MgTaO3 (Pm-3m) by SevenNet-0 (machine-learned potential) -> bulk modulus 198 GPa
niobium tungsten hafnium germanide NbWHf₂Ge₈ (Pmmm), on the lattice of NbWMo2Ge8 by DFT (PBEsol) -> mean distance to the nearest neighbour 2.676 Å, mean distance from the Hf site to its 10 nearest neighbours 2.769 Å
Hf$_{2}$ZrS$_{6}$ (#12) by PBE0@PBE -> calculated smallest direct gap 2.529 eV
Cd2SnGeO6 (R3) by MACE-MPA-0 (machine-learned potential) -> volume 11.8 Å³/atom